First-principles data

Formula; Case; Theory; Remark; Apparent activation energy relative to the separated reactants [eV]; Reaction energy with the products still adsorbed, referenced to the separated reactants [eV]; E(separated products) − E(separated reactants) [eV]; Energy required to desorb the gaseous product [eV]
bare Cu(111); "reaction C4H10O3P* + H2O → BuPO3H2 + OH* at a full inhibitor layer of butylphosphonic acid (bound by BuPO3H2 → PC4H10O3* + ½ H2; 5.4 per nm²), 1.48 nm² cell"; rev-vdW-DF2//r²SCAN+rVV10; "r2SCAN+rVV10 missed its lab check on layers' densities and losses; other bonds change too"; 0.73; 0.28; 1.50; 1.22